Computed values

We ran DFT-HSE06 on Li₃AgCd₂Ge₂Se₆Te₂ (P1) and found that its mass density is 4.798 g cm⁻³, its mean nearest-neighbour (NN) spacing is 2.483 Å, its a-axis lattice constant is 7.304 Å, its unit cell dimension b is 7.417 Å, its cell length c is 8.330 Å and its average bond length from Li to its 4 closest atoms is 2.586 Å.
We ran DFT-HSE06 on Mg₂Zn₆SeS₃Te₄ (Fmm2) and found that its mass density is 4.591 g cm⁻³, its mean nearest-neighbour (NN) spacing is 2.503 Å, its a-axis lattice constant is 8.313 Å, its unit cell dimension b is 8.366 Å, its cell length c is 23.43 Å and its average bond length from Se to its 4 closest atoms is 2.538 Å.
When Ag₂SnGeSi₂P₆ (P1) is calculated with DFT-r2SCAN, the mass density is 4.277 g cm⁻³, the mean nearest-neighbour (NN) spacing is 2.303 Å, the a-axis lattice constant is 6.738 Å, the unit cell dimension b is 6.759 Å, the cell length c is 6.836 Å and the average bond length from Ge to its 4 closest atoms is 2.352 Å.
We ran r2SCAN+D3(BJ) on Pd₁₀Sn₂TeSe₃ (Amm2) and found that its mass density is 9.384 g cm⁻³, its mean nearest-neighbour (NN) spacing is 2.586 Å, its a-axis lattice constant is 5.633 Å, its unit cell dimension b is 5.634 Å, its cell length c is 18.58 Å and its average bond length from Te to its 4 closest atoms is 2.636 Å.